DFT results

formula  symmetry  system  method  result  measured
NbW2Mo4  C2/m  -  PET-MAD-S 1.6 (machine-learned potential)  G_VRH 96.49 GPa; aggregate Young's modulus Y (VRH) 247.2 GPa; Voigt-Reuss-Hill Poisson ratio ν_VRH 0.281; polycrystalline longitudinal elastic wave velocity vl 5.047 km/s; transverse wave speed cT in a polycrystalline solid 2.785 km/s; elastic Debye temperature θD 365.9 K  -
hexagonal strontium oxide (SrO)  P6_3/mmc, No. 194  -  r2SCAN  G_VRH 25.85 GPa; aggregate Young's modulus Y (VRH) 69.59 GPa; energy difference ΔE vs. the rock salt (B1) structure 86.77 meV/atom; transverse wave speed cT in a polycrystalline solid 2.478 km/s; elastic Debye temperature θD 303.2 K  SrO (Fm-3m): Young's modulus = 146.9 GPa (240 K, Hill average of single-crystal elastic constants); SrO (phase not stated): transverse speed of sound = 3.584 km/s (80 K, Hill average of single-crystal elastic constants); SrO (rock salt, Fm-3m): shear modulus = 58.72 GPa (single crystal, 300 K, Hill average from single-crystal constants, ultrasonic pulse), Debye temperature = 438.5 K (296 K, from elastic constants, Hill average of single-crystal elastic constants, ultrasonic pulse)
orthorhombic Cu2Cd2SSe3  Cmmm, No. 65  -  PET-MAD-S 1.6 (machine-learned potential)  G_VRH 28.27 GPa; aggregate Young's modulus Y (VRH) 75.90 GPa; Voigt-Reuss-Hill Poisson ratio ν_VRH 0.342; polycrystalline longitudinal elastic wave velocity vl 4.226 km/s; transverse wave speed cT in a polycrystalline solid 2.070 km/s; elastic Debye temperature θD 257.0 K  -
V2CrMn  Fm-3m  -  MACE-MPA-0 (machine-learned potential)  G_VRH 93.22 GPa; aggregate Young's modulus Y (VRH) 246.3 GPa; elastic tensor component C11 424.2 GPa; elastic tensor component C12 132.4 GPa; elastic tensor component C44 68.52 GPa; Voigt-Reuss-Hill Poisson ratio ν_VRH 0.321  -
tetragonal LiCd2GaSe4  I-4, No. 82  -  r2SCAN  G_VRH 17.69 GPa; aggregate Young's modulus Y (VRH) 46.98 GPa; elastic tensor component C11 60.60 GPa; elastic tensor component C12 40.07 GPa; elastic tensor component C13 37.46 GPa  -
rhombohedral Pb4STe3  R3m, No. 160  -  r2SCAN  G_VRH 19.04 GPa; aggregate Young's modulus Y (VRH) 48.30 GPa; elastic tensor component C11 61.75 GPa; elastic tensor component C12 19.10 GPa; elastic tensor component C13 26.92 GPa  -
tetragonal Ca2CdZnSe4  I-42m, No. 121  -  PET-OMat-S (machine-learned potential)  G_VRH 8.12 GPa; aggregate Young's modulus Y (VRH) 22.79 GPa; elastic tensor component C11 45.87 GPa; elastic tensor component C12 35.34 GPa; elastic tensor component C13 34.77 GPa; elastic tensor component C33 52.51 GPa  -
tetragonal Ti2Ta5  I4/mmm, No. 139  -  PET-OMAD-S (machine-learned potential)  G_VRH 24.47 GPa; aggregate Young's modulus Y (VRH) 69.61 GPa; elastic tensor component C11 177.4 GPa; elastic tensor component C12 135.7 GPa; elastic tensor component C13 133.7 GPa; elastic tensor component C33 180.7 GPa  -
trigonal Ge4Sn2STe5  P3m1, No. 156  -  MACE-MPA-0 (machine-learned potential)  G_VRH 12.66 GPa; aggregate Young's modulus Y (VRH) 33.13 GPa; elastic tensor component C11 65.20 GPa; elastic tensor component C12 20.91 GPa; elastic tensor component C13 20.99 GPa; elastic tensor component C33 27.55 GPa  -
tetragonal Al4P3Bi  I-42m, No. 121  -  GFN1-xTB (tight binding)  G_VRH 26.14 GPa; aggregate Young's modulus Y (VRH) 68.00 GPa; elastic tensor component C11 81.15 GPa; elastic tensor component C12 44.97 GPa; elastic tensor component C13 44.50 GPa; elastic tensor component C33 80.89 GPa  -
HfV2Te4  Cm  -  MACE-MPA-0 (machine-learned potential)  G_VRH 27.29 GPa; aggregate Young's modulus Y (VRH) 67.55 GPa; Voigt-Reuss-Hill Poisson ratio ν_VRH 0.238; polycrystalline longitudinal elastic wave velocity vl 3.273 km/s; transverse wave speed cT in a polycrystalline solid 1.920 km/s; elastic Debye temperature θD 215.8 K  -
monoclinic Li2CoCrO4  C2/m, No. 12  -  PET-OMat-S (machine-learned potential)  G_VRH 69.23 GPa; aggregate Young's modulus Y (VRH) 176.1 GPa; Voigt-Reuss-Hill Poisson ratio ν_VRH 0.272; polycrystalline longitudinal elastic wave velocity vl 6.994 km/s; transverse wave speed cT in a polycrystalline solid 3.913 km/s; elastic Debye temperature θD 631.3 K  -
Ba4CuAgSi6  Fmm2  -  SevenNet-0 (machine-learned potential)  G_VRH 18.78 GPa; aggregate Young's modulus Y (VRH) 49.82 GPa; Voigt-Reuss-Hill Poisson ratio ν_VRH 0.326; polycrystalline longitudinal elastic wave velocity vl 3.938 km/s; transverse wave speed cT in a polycrystalline solid 2.001 km/s; elastic Debye temperature θD 224.7 K  -
monoclinic Te2SbAsCl2  Cm, No. 8  on the lattice of Te2BiAsCl2  r2SCAN+D3(BJ)  G_VRH 12.52 GPa; aggregate Young's modulus Y (VRH) 30.26 GPa; Voigt-Reuss-Hill Poisson ratio ν_VRH 0.209  -
tetragonal Ba2InO4  I4/mmm, No. 139  -  SevenNet-l3i5 (machine-learned potential)  G_VRH 36.63 GPa; aggregate Young's modulus Y (VRH) 95.84 GPa; elastic tensor component C11 134.8 GPa; elastic tensor component C12 49.08 GPa; elastic tensor component C13 59.33 GPa; elastic tensor component C33 147.1 GPa  -
tetragonal Ca2Pd4As3Sb  P-4m2, No. 115  -  PET-OMat-S (machine-learned potential)  G_VRH 17.02 GPa; aggregate Young's modulus Y (VRH) 47.85 GPa; elastic tensor component C11 99.13 GPa; elastic tensor component C12 65.51 GPa; elastic tensor component C13 83.94 GPa; elastic tensor component C33 120.9 GPa  -
CuHg2GaS4  I-42m  -  PET-MAD-S 1.6 (machine-learned potential)  G_VRH 20.75 GPa; aggregate Young's modulus Y (VRH) 56.31 GPa; elastic tensor component C11 80.51 GPa; elastic tensor component C12 54.46 GPa; elastic tensor component C13 58.61 GPa; elastic tensor component C33 86.68 GPa  -
Pd5Ag2Bi  I4/mmm  -  PET-MAD-S 1.6 (machine-learned potential)  G_VRH 43.34 GPa; aggregate Young's modulus Y (VRH) 116.8 GPa; elastic tensor component C11 175.4 GPa; elastic tensor component C12 93.05 GPa; elastic tensor component C13 113.4 GPa; elastic tensor component C33 162.2 GPa  -
orthorhombic NiAl2Cu3  Pmmm, No. 47  -  SevenNet-l3i5 (machine-learned potential)  G_VRH 33.22 GPa; aggregate Young's modulus Y (VRH) 92.17 GPa; Voigt-Reuss-Hill Poisson ratio ν_VRH 0.388; polycrystalline longitudinal elastic wave velocity vl 5.154 km/s; transverse wave speed cT in a polycrystalline solid 2.209 km/s; elastic Debye temperature θD 321.7 K  -
orthorhombic Ni2Pd2Sn3  Amm2, No. 38  on the lattice of Ni2Cu2Sn3  PET-OMat-S (machine-learned potential)  G_VRH 24.24 GPa; aggregate Young's modulus Y (VRH) 68.49 GPa; Voigt-Reuss-Hill Poisson ratio ν_VRH 0.413; polycrystalline longitudinal elastic wave velocity vl 4.167 km/s; transverse wave speed cT in a polycrystalline solid 1.605 km/s; elastic Debye temperature θD 209.5 K  -
orthorhombic C6H2F2N2O  P2_12_12_1, No. 19  -  rVV10  G_VRH 4.34 GPa; aggregate Young's modulus Y (VRH) 11.67 GPa; Voigt-Reuss-Hill Poisson ratio ν_VRH 0.345  -
Fe2Co2In  R-3m  -  PET-OMat-S (machine-learned potential)  G_VRH 60.22 GPa; aggregate Young's modulus Y (VRH) 159.2 GPa; elastic tensor component C11 264.9 GPa; elastic tensor component C12 97.86 GPa; elastic tensor component C13 94.69 GPa; elastic tensor component C33 241.6 GPa  -
trigonal Sc2H2IBr3  P3m1, No. 156  -  PET-MAD-S 1.6+D3(BJ) (machine-learned potential)  G_VRH 22.20 GPa; aggregate Young's modulus Y (VRH) 54.95 GPa; elastic tensor component C11 120.9 GPa; elastic tensor component C12 32.47 GPa; elastic tensor component C13 6.39 GPa; elastic tensor component C33 38.71 GPa  -
tetragonal IrCoNi4Al6  I4mm, No. 107  -  PET-OMat-S (machine-learned potential)  G_VRH 66.34 GPa; aggregate Young's modulus Y (VRH) 175.9 GPa; elastic tensor component C11 291.0 GPa; elastic tensor component C12 59.21 GPa; elastic tensor component C13 152.7 GPa; elastic tensor component C33 207.2 GPa  -